[DFT (PBEsol)] tetragonal WHfO4 (P4/mmm, #123): volume = 10.2 Å³/atom